{"formula": "α-AlF3(01-12) at its sixfold site", "case": "ligand transfer F* + SiHCl(CH3)2 → Cl* + SiHF(CH3)2, which hands Cl to a top Al atom (originally bonded to 6 F), 1.92 nm² cell", "xc": "rev-vdW-DF2//r2SCAN+rVV10", "remark": "r2SCAN+rVV10 missed its lab check on barriers; a lower path may exist; the barrier may be largely the molecule's release from another site; the saddle may be that of another motion", "forward activation barrier starting from the adsorbed reactant [eV]": 1.06, "TS energy relative to separated reactants [eV]": 0.14, "reverse barrier height referenced to the adsorbed products [eV]": 1.49, "max_(i<j) (Ej − Ei) along the reaction path, including desorption [eV]": 1.34}
{"formula": "an isolated pair of neutral Ga and Kr atoms", "case": "lowest electronic state found, relative to the separate atoms", "xc": "scalar-relativistic MP2", "remark": "not checked against measurements", "energy relative to the separated atoms at R = 0.35 Å [eV]": 4881.3, "energy relative to the separated atoms at R = 0.4 Å [eV]": 3413.1, "energy relative to the separated atoms at R = 0.45 Å [eV]": 2446.1, "energy relative to the separated atoms at R = 0.5 Å [eV]": 1783.6, "energy relative to the separated atoms at R = 0.6 Å [eV]": 1020.0, "energy relative to the separated atoms at R = 0.7 Å [eV]": 571.9}
{"formula": "gadolinium-doped wurtzite Al0.83Sc0.17N (16.7% of cation sites)", "case": "fully relaxed, one Al32Sc8Gd8N48 SQS, lowest unconstrained polarization switching pathway found for 48 f.u.", "xc": "HSE06 on r2SCAN+rVV10 geometries", "remark": "not checked against measurements", "polarization switching barrier [meV per formula unit]": 38.3}
{"formula": "amorphous InGaZnO4", "case": "O atom (bonded to 3 In and 1 Zn; 2.49 Å from the defect) at an O vacancy (charge +2; the missing O was bonded to 3 In and 1 Zn; nearest metals In at 2.2 Å, Zn at 2.3 Å, In at 2.4 Å, In at 2.6 Å and Ga at 3.1 Å)", "xc": "r2SCAN", "remark": "such values missed their lab check; a learned potential made the glass", "nuclear quadrupole coupling constant C_Q of ¹⁷O [MHz]": 2.91, "quadrupole asymmetry parameter η": 0.23}
{"formula": "Sn–O hydrolysis (cluster: Sn(OH)3-OSn(OH)3, model for: SnO2, reagent and solvent: water)", "case": "hydrolysis in pure H₂O, 3 explicit waters in addition to the reactants", "xc": "ωB97M-V/C-PCM//B3LYP-D4", "remark": "this method missed its lab check; includes the metal's uptake of water; the metal may hold too few waters; forms with a further bridge, which can be much lower, were left out", "reactant-complex free energy at 25 °C, referenced to the free reactants [kJ/mol]": -85.1, "Gibbs free energy of activation for Sn–O bond cleavage at 25 °C relative to the separated reactants [kJ/mol]": -35.4, "product-complex free energy at 25 °C, referenced to the free reactants [kJ/mol]": -33.4}
{"formula": "bare Pt(111) surface", "case": "MoOCl4 adsorbed, supercell area 1.07 nm², p_gas = 10 Pa", "xc": "transition-state theory on optB88-vdW//r2SCAN+rVV10", "remark": "not checked against measurements; its electronic state is in doubt", "log10 of the fractional coverage of physisorbed or chemisorbed intact molecules in equilibrium with the gas at 250 °C, not counting reactions": 0.0}
{"formula": "Mo-substituted ZnO (P63mc, Zn-site dopant fraction 2.78%, dopant concentration 1.2×10²¹ cm⁻³)", "case": "neutral dopant in a 3m configuration, repeated periodically, cell clamped at the dopant-free r2SCAN lattice, SO coupling ignored", "xc": "r2SCAN", "remark": "not checked against measurements", "fraction of the conduction band edge state on molybdenum [%]": 1.7, "exchange splitting of the conduction band minimum (minority minus majority spin) [eV]": 0.029}
{"formula": "monolayer MoS2, with one top S in 16 missing", "case": "etch step Cl2(g) → Cl (held as an anion, near the surface but with no covalent bond to it) + Cl (on 3 Mo) (Cl2 breaking its Cl-Cl bond), 1.40 nm² surface cell", "xc": "r2SCAN+rVV10", "remark": "its k-points omit Γ, so the gap may be too wide", "pre-reaction highest occupied energy level of the slab with respect to vacuum [eV]": -6.07, "energy of the lowest unoccupied state of the initial slab, referenced to vacuum [eV]": -4.85}